Simulation summary

Q: What does optB88-vdW//r²SCAN+rVV10 give for the reaction MoO2Cl2 → MoOCl2* + O* at a full inhibitor layer of ethanol (bound by EtOH → C2H5O* + ½ H2; 5.7 per nm²), less one molecule per cell, on clean ruthenium (0001) surface (surface cell area 1.57 nm²) (remark: not checked against measurements; its electronic state is in doubt; the inhibitors move aside, over an unknown barrier)?
A: The reaction energy to the adsorbed products, relative to the separated reactants is -2.44 eV.